Compound; Space group; Case; Method; Result
NbRhP; No. 62; -; BEEF-vdW; DOS within ~0.4 eV of E_F 0.654 states/eV per atom
HfWC; No. 157; neutral C vacancy (site 2 of 2), cell size N_atoms = 27; HSE06; DOS within ~0.4 eV of E_F 0.390 states/eV per atom
Hf2ZrW3C6; No. 12; neutral W vacancy (site 2 of 2), cell size N_atoms = 24; r2SCAN+SOC; DOS within ~0.4 eV of E_F 0.235 states/eV per atom
CrAl2; Cmcm; neutral Al vacancy (next to 10 Al and 4 Cr), 48-atom cell; r2SCAN+rVV10; "DOS within ~0.4 eV of E_F 0.326 states/eV per atom; spin polarisation near the Fermi level -0.44 %; M_tot per cell 0.167 Bohr magnetons; largest local spin magnetic moment μ_spin 2.577 Bohr magnetons"
Mg6La2Si3; No. 157; neutral La vacancy, cell size N_atoms = 66; HLE17; DOS within ~0.4 eV of E_F 0.698 states/eV per atom
Co5Ni; No. 189; -; OFR2; "DOS within ~0.4 eV of E_F 0.847 states/eV per atom; spin polarisation near the Fermi level -62.33 %; largest local spin magnetic moment μ_spin 1.668 Bohr magnetons"
AlB2-type niobium diboride; No. 191; substitutional Y on the Nb site, dopant: Y, 12.5%; PBEsol; DOS within ~0.4 eV of E_F 0.312 states/eV per atom
Ti4CoBi2; C2/c; -; HISS; DOS within ~0.4 eV of E_F 0.538 states/eV per atom
enargite-type Cu3SbS4; -; substitutional In on the Sb site, substitution level 1/4; WC; DOS within ~0.4 eV of E_F 0.397 states/eV per atom
IrAu8; No. 139; -; vdW-DF-cx; DOS within ~0.4 eV of E_F 0.565 states/eV per atom
YRh2Zn3; P6/mmm; neutral Rh vacancy, 36-atom cell; LDA; DOS within ~0.4 eV of E_F 0.605 states/eV per atom
Ti5Nb5Mo2; No. 12; neutral Ti on the Nb site (next to 4 Nb and 10 Ti), cell size N_atoms = 36; r²SCAN; DOS within ~0.4 eV of E_F 1.375 states/eV per atom
Pd4SiP; No. 141; -; PBEsol; DOS within ~0.4 eV of E_F 0.567 states/eV per atom
ZrMo2Se6; No. 163; -; SG4; DOS within ~0.4 eV of E_F 0.527 states/eV per atom
Zr6FeSi2; No. 157; -; LDA; DOS within ~0.4 eV of E_F 1.047 states/eV per atom
Ba2LaPd4Sn3; No. 21; substitutional Cs on the Ba site, substitution level 1/6; optPBE-vdW; DOS within ~0.4 eV of E_F 0.625 states/eV per atom
MoVS3Se; P1; Sb substituting for Mo (next to 4 S and 2 Se), 1 in 4; TASK; DOS within ~0.4 eV of E_F 0.448 states/eV per atom
WVS3Te; P3m1; -; r²SCAN; "DOS within ~0.4 eV of E_F 0.227 states/eV per atom; spin polarisation near the Fermi level -30.72 %; largest local spin magnetic moment μ_spin 1.015 Bohr magnetons"
ordered PtNi3Ge1.5Si2.5; No. 6; neutral Ni vacancy (site 5 of 6), cell size N_atoms = 32; SG4; DOS within ~0.4 eV of E_F 0.321 states/eV per atom
double perovskite Ba2FeWO6; No. 225; substitutional Ag on the Fe site, substitution level 1/4; r²SCAN; "DOS within ~0.4 eV of E_F 0.196 states/eV per atom; spin polarisation near the Fermi level -83.99 %; M_tot per cell 12.98 Bohr magnetons; largest local spin magnetic moment μ_spin 3.852 Bohr magnetons"
Ba2Ag; P-3m1; -; r²SCAN; DOS within ~0.4 eV of E_F 1.014 states/eV per atom
D022 TaPd3; -; -; r²SCAN; DOS within ~0.4 eV of E_F 0.366 states/eV per atom
In5Ga2Sn4; No. 12; neutral Ga vacancy, cell size N_atoms = 33; r2SCAN+D3(BJ)-ATM; DOS within ~0.4 eV of E_F 0.444 states/eV per atom
Zr3CoNi2Al3; P-62m; -; BLYP; DOS within ~0.4 eV of E_F 0.778 states/eV per atom